Computed values

bare rutile TiO2(110), ordered monolayer of the carboxylic acid C5H10O2 (R-COOH → RCOO* + H*, R = butyl, H* on a surface anion) by rev-vdW-DF2 (remark: not checked against measurements; sensitive to the slab's thickness; a small difference, which magnifies errors; at one density or more, protons moved, so the layer isn't quite the equation's product) -> ΔE_rxn per additional molecule for a coverage change from 2.61 to 3.49 nm⁻² (exothermic if negative) -1.3 eV
bare AlN(10-10), ordered monolayer of the phosphonic acid C11H25O3P (R-PO(OH)2 → RPO3H* + H*, R = undecyl, H* on a surface anion) by rev-vdW-DF2 (remark: not checked against measurements; a small difference, which magnifies errors; at one density or more, protons moved, so the layer isn't quite the equation's product) -> ΔE_rxn per additional molecule for a coverage change from 2.59 to 3.24 nm⁻² (exothermic if negative) -8.0 eV
(110) face of bare tantalum, ordered monolayer of the thiol C18H38S (R-SH → RS* + ½ H2, R = octadecyl) by BEEF-vdW on rev-vdW-DF2 geometries (remark: not checked against measurements; a small difference, which magnifies errors) -> ΔE_rxn per additional molecule for a coverage change from 3.72 to 4.35 nm⁻² (exothermic if negative) -3.9 eV, ΔE_rxn per additional molecule for a coverage change from 4.35 to 5.21 nm⁻² (exothermic if negative) -0.9 eV